Task: estimate the RPBE on r2SCAN+rVV10 geometries result for a w-Al₀.₆₇Sc₀.₃₃N(0001) capacitor (Mo(110) electrodes, shorted, V = 0) (8 cation planes thick, ordered alloy with zigzag chains of the rarer cation, bcc Mo strained to fit the film, abrupt single-domain model, with W in place of the metal of the electrode's first plane at its top interface, at the bottom electrode) (remark: the same calculation in r2SCAN+rVV10 missed its lab check; includes any change in the interface's bonding).
Answer: n-type SBH difference between polarization states (away from minus toward the electrode) -0.33 eV

Task: estimate the PBEsol with a finer k-mesh on r2SCAN+rVV10 geometries result for a short-circuited MoN(0001)/Al₀.₈₆Sc₀.₁₄N(0001)/MoN(0001) capacitor with a wurtzite film and Mo-terminated electrodes (MoN of NiAs structure type constrained to the film's in-plane cell, ordered alloy 8 cationic layers thick with minority cations along zigzag chains, one domain, sharp interfaces) (remark: the same calculation in r2SCAN+rVV10 missed its lab check; includes any change in the interface's bonding).
Answer: n-type SBH difference between polarization states (away from minus toward the electrode) -0.57 eV

Q: What does r2SCAN+rVV10 give for a zero-bias MIM junction of FE Hf₀.₅Zr₀.₅O₂(001) (Pca2_1) with W(110) on both sides (8 cation planes thick, ordered alloy, bcc W strained to fit the film, single domain, polarization counted from cubic fluorite, with Ge in place of all the outermost cations at its top interface, at the bottom electrode) (remark: this method missed its lab check; an interface reacted; includes any change in the interface's bonding)?
A: The n-type SBH difference between polarization states (away from minus toward the electrode) is -0.58 eV and the effective electrode screening length (λ_eff) is -0.053 Å.

Q: What does r2SCAN+rVV10 give for a zero-bias junction of FE Hf₀.₅Zr₀.₅O₂(001) (Pca2_1) with Ti-terminated TiN(111) on both sides (8 cation planes thick, ordered alloy, rock-salt TiN strained to fit the film, single domain, polarization counted from cubic fluorite, with Si in place of all the outermost cations at its top interface, at the top electrode) (remark: this method missed its lab check; an interface reacted; includes any change in the interface's bonding)?
A: The n-type SBH difference between polarization states (away from minus toward the electrode) is 1.14 eV and the effective electrode screening length (λ_eff) is 0.114 Å.

Task: estimate the PBEsol on r2SCAN+rVV10 geometries result for a zero-bias MIM junction of FE HfO₂(111) (Pca2_1) with Re(0001) on both sides (single-domain film of 6 cation planes, atomically sharp contacts to hcp rhenium strained to match it, polarization with respect to the cubic fluorite phase) (remark: the same calculation in r2SCAN+rVV10 missed its lab check; includes any change in the interface's bonding).
Answer: n-type SBH difference between polarization states (away from minus toward the electrode) -0.18 eV

Task: estimate the LDA on r2SCAN+rVV10 geometries result for a zero-bias junction of FE Hf₀.₅Zr₀.₅O₂(001) (Pca2_1) with O-terminated RuO₂(100) on both sides (8 cation planes thick, ordered alloy, rutile RuO2 strained to fit the film, abrupt single-domain model, polarization counted from cubic fluorite, with 1 O removed for each outermost cation at its top interface, at the bottom electrode) (remark: the same calculation in r2SCAN+rVV10 missed its lab check; an electrode reconstructed; sensitive to spin; includes any change in the interface's bonding).
Answer: n-type SBH difference between polarization states (away from minus toward the electrode) 1.57 eV

Task: estimate the PBEsol with a finer k-mesh on r2SCAN+rVV10 geometries result for a wurtzite Ga₀.₆₇Sc₀.₃₃N(0001) film sandwiched between Hf-terminated HfN(111) electrodes under short-circuit conditions (8 cation monolayers, zigzag-chain minority-cation order, rs-HfN epitaxially strained to the film, single-domain state) (remark: the same calculation in r2SCAN+rVV10 missed its lab check; an interface reacted; sensitive to the k-mesh; includes any change in the interface's bonding).
Answer: n-type SBH difference between polarization states (away from minus toward the electrode) 0.34 eV

Q: What does TASK on r2SCAN+rVV10 geometries give for a zero-bias MIM junction of FE Hf₀.₅Zr₀.₅O₂(001) (Pca2_1) with Mo(110) on both sides (8 cation planes thick, ordered alloy, bcc Mo strained to fit the film, abrupt single-domain model, polarization counted from cubic fluorite, with Hf in place of all the outermost cations at its top interface, at the top electrode) (remark: the same calculation in r2SCAN+rVV10 missed its lab check; includes any change in the interface's bonding)?
A: The n-type SBH difference between polarization states (away from minus toward the electrode) is 0.03 eV.

Q: What does LDA on r2SCAN+rVV10 geometries give for a metal-ferroelectric-metal stack of (001)-oriented P4mm PbZr₀.₅Ti₀.₅O₃ and Ir(001) electrodes at zero bias (17 cation planes, (Zr,Ti)O₂ outer planes, ordered alloy, electrodes of fcc Ir strained to the film lattice, abrupt interfaces and one polar domain) (remark: the same calculation in r2SCAN+rVV10 missed its lab check; carriers spilled into the film in r2SCAN+rVV10, so barriers and fields reflect a pinned band edge, not the interface; includes any change in the interface's bonding)?
A: The n-type SBH difference between polarization states (away from minus toward the electrode) is 1.05 eV.

Q: What does RPBE on r2SCAN+rVV10 geometries give for a short-circuited capacitor of tetragonal P4mm PbZr₀.₅Ti₀.₅O₃(001) with TiN(001) electrodes (16 cation planes thick, ending in (Zr,Ti)O2 below and PbO above, ordered alloy, rock-salt TiN strained to fit the film, abrupt single-domain model, at the top electrode) (remark: the same calculation in r2SCAN+rVV10 missed its lab check; the electrode is strained by up to 5.5%; sensitive to spin; a band edge may be pinned at the Fermi level; carriers spilled into the film in r2SCAN+rVV10, so barriers and fields reflect a pinned band edge, not the interface; electrons in the film probably pin an interface's barrier; includes any change in the interface's bonding)?
A: The n-type SBH difference between polarization states (away from minus toward the electrode) is -0.20 eV.

Q: What does LDA on r2SCAN+rVV10 geometries give for a wurtzite Al₀.₈₆Sc₀.₁₄N(0001) film sandwiched between N-terminated TaN(111) electrodes under short-circuit conditions (8-cation-layer film, minority cations ordered in zigzag chains, NaCl-type TaN electrodes strained to the film's lattice, monodomain, sharp interfaces) (remark: the same calculation in r2SCAN+rVV10 missed its lab check; an electrode reconstructed; includes any change in the interface's bonding)?
A: The n-type SBH difference between polarization states (away from minus toward the electrode) is 0.08 eV.

Q: What does PBEsol with a finer k-mesh on r2SCAN+rVV10 geometries give for a zero-bias junction of FE HfO₂(001) (Pca2_1) with Ti-terminated TiB₂(0001) on both sides (8 cation layers, mismatch taken up by straining the AlB₂-type TiB₂, abrupt interfaces, no domain walls, P = 0 taken at cubic fluorite) (remark: the same calculation in r2SCAN+rVV10 missed its lab check; includes any change in the interface's bonding)?
A: The n-type SBH difference between polarization states (away from minus toward the electrode) is 0.33 eV.

Task: estimate the LDA on r2SCAN+rVV10 geometries result for a zero-bias MIM junction of FE HfO₂(001) (Pca2_1) with W(110) on both sides (film thickness 10 cation planes, BCC W electrodes strained to the film, sharp interfaces, single domain, cubic fluorite reference for P) (remark: the same calculation in r2SCAN+rVV10 missed its lab check; includes any change in the interface's bonding).
Answer: n-type SBH difference between polarization states (away from minus toward the electrode) -0.44 eV

Q: What does RPBE on r2SCAN+rVV10 geometries give for a shorted capacitor of polar (Pca21) Hf0.5Zr0.5O2 (001) between CoAl(110) electrodes (8 cation planes thick, ordered alloy, CsCl-type CoAl strained to fit the film, abrupt single-domain model, polarization counted from cubic fluorite) (remark: the same calculation in r2SCAN+rVV10 missed its lab check; the electrode is strained by up to 6.9%; sensitive to spin; includes any change in the interface's bonding)?
A: The n-type SBH difference between polarization states (away from minus toward the electrode) is -1.12 eV.

Task: estimate the PBEsol with a finer k-mesh on r2SCAN+rVV10 geometries result for a zero-bias MIM junction of FE Hf₀.₅Zr₀.₅O₂(001) (Pca2_1) with Ni(110) on both sides (8-cation-plane slab with ordered cations, fcc Ni epitaxially strained to the slab, atomically abrupt contacts, no domain walls, zero of polarization at cubic fluorite) (remark: the same calculation in r2SCAN+rVV10 missed its lab check; includes any change in the interface's bonding).
Answer: n-type SBH difference between polarization states (away from minus toward the electrode) -0.88 eV

Task: estimate the RPBE on r2SCAN+rVV10 geometries result for a zero-bias MIM junction of FE Hf₀.₅Zr₀.₅O₂(111) (Pca2_1) with Ru(0001) on both sides (6 cation planes thick, ordered alloy, hcp Ru strained to fit the film, abrupt single-domain model, polarization counted from cubic fluorite, with In in place of all the outermost cations and 1/2 O removed for each outermost cation at its top interface, at the top electrode) (remark: the same calculation in r2SCAN+rVV10 missed its lab check; includes any change in the interface's bonding).
Answer: n-type SBH difference between polarization states (away from minus toward the electrode) -0.22 eV

Task: estimate the LDA on r2SCAN+rVV10 geometries result for a shorted capacitor of polar (Pca21) HfO2 (001) between Zr-ended ZrN(111) electrodes (8 cation planes thick, rock-salt ZrN strained to fit the film, abrupt single-domain model, polarization counted from cubic fluorite) (remark: the same calculation in r2SCAN+rVV10 missed its lab check; the electrode is strained by up to 6.9%; includes any change in the interface's bonding).
Answer: n-type SBH difference between polarization states (away from minus toward the electrode) 0.33 eV

Q: What does TASK on r2SCAN+rVV10 geometries give for a shorted capacitor of polar (Pca21) Hf0.5Zr0.5O2 (001) between Ti-ended TiB2(0001) electrodes (8 cation planes thick, ordered alloy, AlB2-type TiB2 strained to fit the film, abrupt single-domain model, polarization counted from cubic fluorite) (remark: the same calculation in r2SCAN+rVV10 missed its lab check; a band edge is near the Fermi level in r2SCAN+rVV10, so carriers may spill into the film; electrons in the film probably pin an interface's barrier; includes any change in the interface's bonding)?
A: The n-type SBH difference between polarization states (away from minus toward the electrode) is 0.99 eV.

Q: What does PBEsol on r2SCAN+rVV10 geometries give for a (001)-oriented polar orthorhombic Hf₀.₅Zr₀.₅O₂ film (space group Pca2_1) between two short-circuited RuAl(110) electrodes (8 cation planes thick, ordered alloy, CsCl-type RuAl strained to fit the film, abrupt single-domain model, polarization counted from cubic fluorite, with 1/2 O added for each outermost cation at its top interface, at the bottom electrode) (remark: the same calculation in r2SCAN+rVV10 missed its lab check; includes any change in the interface's bonding)?
A: The n-type SBH difference between polarization states (away from minus toward the electrode) is -0.08 eV.

Q: What does spin-polarized r2SCAN+rVV10 on geometries relaxed without spin give for a shorted capacitor of tetragonal (P4mm) PbZr0.5Ti0.5O3 (001) between Pd(001) electrodes (16 cation planes thick, ending in (Zr,Ti)O2 below and PbO above, ordered alloy, fcc Pd strained to fit the film, single domain, at the bottom electrode) (remark: the same calculation in r2SCAN+rVV10 missed its lab check; sensitive to the k-mesh; sensitive to spin; an interface reacted; includes any change in the interface's bonding)?
A: The n-type SBH difference between polarization states (away from minus toward the electrode) is 1.33 eV.

Task: estimate the PBEsol on r2SCAN+rVV10 geometries result for a wurtzite Al₀.₆₇Sc₀.₃₃N(0001) film sandwiched between Ti-terminated TiN(111) electrodes under short-circuit conditions (8 cation planes thick, ordered alloy with zigzag chains of the rarer cation, rock-salt TiN strained to fit the film, single domain, with Si in place of all the outermost cations at its top interface, at the bottom electrode) (remark: the same calculation in r2SCAN+rVV10 missed its lab check; the electrode is strained by up to 5.6%; an interface reacted; carriers spilled into the film in r2SCAN+rVV10, so barriers and fields reflect a pinned band edge, not the interface; includes any change in the interface's bonding).
Answer: n-type SBH difference between polarization states (away from minus toward the electrode) -1.14 eV

Task: estimate the RPBE on r2SCAN+rVV10 geometries result for a polar orthorhombic Hf₀.₅Zr₀.₅O₂(111) thin film (space group Pca2_1) with platinum (111) top and bottom electrodes shorted together (6 cation planes thick, ordered alloy, fcc Pt strained to fit the film, abrupt single-domain model, polarization counted from cubic fluorite, with Nb in place of all the outermost cations and 1/2 O added for each outermost cation at its top interface, at the bottom electrode) (remark: the same calculation in r2SCAN+rVV10 missed its lab check; an electrode reconstructed; rough, as the potential in the film isn't linear; includes any change in the interface's bonding).
Answer: n-type SBH difference between polarization states (away from minus toward the electrode) 0.06 eV

Task: estimate the PBEsol with a finer k-mesh on r2SCAN+rVV10 geometries result for a capacitor stack at 0 V (film: wurtzite Al₀.₆₇Sc₀.₃₃N (0001), both electrodes: Ru (0001)) (8 cation planes thick, ordered alloy with zigzag chains of the rarer cation, hcp Ru strained to fit the film, abrupt single-domain model, with 2/3 N added for each outermost cation at its top interface, at the top electrode) (remark: the same calculation in r2SCAN+rVV10 missed its lab check; includes any change in the interface's bonding).
Answer: n-type SBH difference between polarization states (away from minus toward the electrode) 0.23 eV

Task: estimate the PBEsol with a finer k-mesh on r2SCAN+rVV10 geometries result for a wurtzite Al₀.₇₅Y₀.₂₅N(0001) film sandwiched between Hf-terminated HfN(111) electrodes under short-circuit conditions (8-cation-layer film, minority cations ordered in zigzag chains, NaCl-type HfN electrodes strained to the film's lattice, monodomain, sharp interfaces) (remark: the same calculation in r2SCAN+rVV10 missed its lab check; includes any change in the interface's bonding).
Answer: n-type SBH difference between polarization states (away from minus toward the electrode) -0.48 eV

Q: What does LDA on r2SCAN+rVV10 geometries give for a polar orthorhombic Hf₀.₅Zr₀.₅O₂(001) thin film (space group Pca2_1) with rhodium (001) top and bottom electrodes shorted together (8-cation-plane slab with ordered cations, fcc Rh epitaxially strained to the slab, atomically abrupt contacts, no domain walls, zero of polarization at cubic fluorite) (remark: the same calculation in r2SCAN+rVV10 missed its lab check; the electrode is strained by up to 6.2%; an electrode reconstructed; includes any change in the interface's bonding)?
A: The n-type SBH difference between polarization states (away from minus toward the electrode) is -0.65 eV.

Task: estimate the spin-polarized r2SCAN+rVV10 on geometries relaxed without spin result for a w-Al₀.₆₇Sc₀.₃₃N(0001) capacitor (Pt(111) electrodes, shorted, V = 0) (8 cation planes thick, ordered alloy with zigzag chains of the rarer cation, fcc Pt strained to fit the film, abrupt single-domain model, with W in place of the metal of the electrode's first plane at its top interface, at the bottom electrode) (remark: the same calculation in r2SCAN+rVV10 missed its lab check; an electrode reconstructed; includes any change in the interface's bonding).
Answer: n-type SBH difference between polarization states (away from minus toward the electrode) -0.47 eV

Task: estimate the PBEsol on r2SCAN+rVV10 geometries result for a shorted capacitor of tetragonal (P4mm) BaTiO3 (001) between Ru(0001) electrodes (11 cation planes thick, ending in TiO2, hcp Ru strained to fit the film, abrupt single-domain model) (remark: the same calculation in r2SCAN+rVV10 missed its lab check; carriers spilled into the film in r2SCAN+rVV10, so barriers and fields reflect a pinned band edge, not the interface; includes any change in the interface's bonding).
Answer: n-type SBH difference between polarization states (away from minus toward the electrode) 0.26 eV

Q: What does PBEsol on r2SCAN+rVV10 geometries give for a zero-bias junction of FE ZrO₂(001) (Pca2_1) with Ti-terminated TiN(111) on both sides (8 cation planes thick, rock-salt TiN strained to fit the film, abrupt single-domain model, polarization counted from cubic fluorite, with 1 O removed for each outermost cation at its top interface, at the bottom electrode) (remark: the same calculation in r2SCAN+rVV10 missed its lab check; a band edge is near the Fermi level in r2SCAN+rVV10, so carriers may spill into the film; electrons in the film probably pin an interface's barrier; includes any change in the interface's bonding)?
A: The n-type SBH difference between polarization states (away from minus toward the electrode) is 0.46 eV.

Task: estimate the LDA on r2SCAN+rVV10 geometries result for a shorted capacitor of tetragonal (P4mm) PbZr0.5Ti0.5O3 (001) between VN(001) electrodes (17 cation planes thick, ending in PbO, ordered alloy, rock-salt VN strained to fit the film, abrupt single-domain model) (remark: the same calculation in r2SCAN+rVV10 missed its lab check; carriers spilled into the film in r2SCAN+rVV10, so barriers and fields reflect a pinned band edge, not the interface; includes any change in the interface's bonding).
Answer: n-type SBH difference between polarization states (away from minus toward the electrode) -0.51 eV

Q: What does r2SCAN+rVV10 give for a polar orthorhombic Hf₀.₅Zr₀.₅O₂(001) thin film (space group Pca2_1) with copper (001) top and bottom electrodes shorted together (8-cation-plane slab with ordered cations, fcc Cu epitaxially strained to the slab, atomically abrupt contacts, no domain walls, zero of polarization at cubic fluorite) (remark: this method missed its lab check; includes any change in the interface's bonding)?
A: The n-type SBH difference between polarization states (away from minus toward the electrode) is -0.36 eV and the effective electrode screening length (λ_eff) is -0.027 Å.

Q: What does r2SCAN+rVV10 give for a zero-bias junction of FE Hf₀.₅Zr₀.₅O₂(001) (Pca2_1) with Ta-terminated TaN(111) on both sides (8 cation planes thick, ordered alloy, rock-salt TaN strained to fit the film, abrupt single-domain model, polarization counted from cubic fluorite, with 1/2 N added for each outermost cation at its top interface, at the bottom electrode) (remark: this method missed its lab check; an electrode reconstructed; includes any change in the interface's bonding)?
A: The n-type SBH difference between polarization states (away from minus toward the electrode) is -0.76 eV and the effective electrode screening length (λ_eff) is -0.057 Å.

Q: What does spin-polarized r2SCAN+rVV10 on geometries relaxed without spin give for a zero-bias MIM junction of FE ZrO₂(001) (Pca2_1) with Ti(0001) on both sides (single-domain film of 8 cation planes, atomically sharp contacts to hcp titanium strained to match it, polarization with respect to the cubic fluorite phase) (remark: the same calculation in r2SCAN+rVV10 missed its lab check; includes any change in the interface's bonding)?
A: The n-type SBH difference between polarization states (away from minus toward the electrode) is 0.32 eV.